Computed values

At the DFT (r2SCAN) level, Sc2GeO5 (C2/c) shows a rate of change of the band gap with pressure of 30.0 meV/GPa, a calculated V(dE_g/dV) of -4.58 eV, a calculated logarithmic volume derivative of the minimum direct bandgap of -4.40 eV and a bulk modulus −V(∂P/∂V) of 153 GPa.
According to DFT (r2SCAN), RhSnSbO6 (P4_2nm) has a rate of change of the band gap with pressure of 31.8 meV/GPa, a calculated V(dE_g/dV) of -6.97 eV, a calculated logarithmic volume derivative of the minimum direct bandgap of -5.59 eV and a bulk modulus −V(∂P/∂V) of 219 GPa.